Computed values

With r2SCAN, we obtain for calcium difluoride (No. 136) an energy separation ΔE to the next valence band of 0.12 eV. Calculations on C4H8BrNO2 (No. 19) with r2SCAN+rVV10 yield an energy separation ΔE to the next valence band of 0.00 eV. With r2SCAN, we obtain for La2TeF4 (R-3m) an energy separation ΔE to the next valence band of 0.00 eV. Calculations on Rb2Si2S5 (C2/c) with r2SCAN+rVV10 yield an energy separation ΔE to the next valence band of 0.00 eV. With r2SCAN, we obtain for Tm4Si2O7S3 (No. 141) an energy separation ΔE to the next valence band of 0.08 eV. With r2SCAN+rVV10, we obtain for C3H6LiO7P (No. 2) an energy separation ΔE to the next valence band of 0.01 eV. Calculations on CsGeH3 (No. 62) with r2SCAN yield an energy separation ΔE to the next valence band of 0.14 eV. Calculations on NaRaPS4 (P21/m) with r2SCAN+rVV10 yield an energy separation ΔE to the next valence band of 0.05 eV. With r2SCAN, we obtain for AgSrAsO4 (No. 63) an energy separation ΔE to the next valence band of 0.00 eV. With r2SCAN+rVV10, we obtain for MgH4S2I2 (Cmm2) an energy separation ΔE to the next valence band of 0.13 eV. Calculations on InScTl2F6 (No. 148) with r2SCAN yield an energy separation ΔE to the next valence band of 1.94 eV. With r2SCAN, we obtain for Tl3Cu3V2S8 (C2) an energy separation ΔE to the next valence band of 0.15 eV. With r2SCAN+rVV10, we obtain for CdSb2S4 (No. 12) an energy separation ΔE to the next valence band of 0.13 eV. With r2SCAN+rVV10, we obtain for MgCa3Te4 (No. 123) an energy separation ΔE to the next valence band of 0.00 eV. With r2SCAN, we obtain for Na3Sc3TeS8 (R-3m) an energy separation ΔE to the next valence band of 0.86 eV. Calculations on C10H7N3S2 (No. 11) with r2SCAN+rVV10 yield an energy separation ΔE to the next valence band of 0.09 eV.